DFT results

[r2SCAN] Ta₄BP [I422]: V/N = 14.5 Å³/atom
[MS-PBEl] VNi₂Zn [Cmmm]: V/N = 11.6 Å³/atom